Calculated properties

- Pd₃NbMg₂ (P4/mmm): N12 density of states within about 0.2 eV of the Fermi level 0.415 states/eV per atom, shear modulus (Hill average) 56.96 GPa, Young's modulus (Hill average) 148.3 GPa, elastic constant C11 216.8 GPa, elastic constant C12 68.26 GPa, elastic constant C13 100.3 GPa
- Rh5Cu (P4/mmm): HISS density of states within about 0.2 eV of the Fermi level 0.692 states/eV per atom